Simulation summary

Li5B3O4F6 (P1) was studied in r2SCAN, where its net magnetic moment μ equals 0.00 μ_B/atom.

CsPbCl3 (P21/m) was studied in r²SCAN+rVV10, where its net magnetic moment μ equals 0.00 μ_B/atom.